DFT (LDA) run on zinc-blende GeSi (space group F-43m, #216), Bi-on-Ge substitution (BiGe), 1 in 16 (remark: doubtful) finished: net magnetic moment of the simulation cell (spin only) = 0.002 μ_B, maximum local spin moment = 0.000 μ_B
DFT-PBEsol run on Ge5Si7 (space group P3m1, #156), neutral Ge vacancy (VGe) (site 1 of 5), 36-atom cell (remark: doubtful: the moment doesn't fit the electron count, so bands are partly filled on this k-mesh) finished: net magnetic moment of the simulation cell (spin only) = 0.729 μ_B, maximum local spin moment = 0.101 μ_B
PBE+U run on Al3GaO8Zn2 (space group R-3m, #166), neutral antisite Zn on the Al sublattice (ZnAl), 28-atom cell finished: net magnetic moment of the simulation cell (spin only) = 0.998 μ_B, maximum local spin moment = 0.132 μ_B
DFT (r2SCAN) run on KO3Pd2 (space group R-3m, #166), neutral K vacancy (VK), 24-atom cell (remark: doubtful) finished: net magnetic moment of the simulation cell (spin only) = 0.484 μ_B, maximum local spin moment = 0.108 μ_B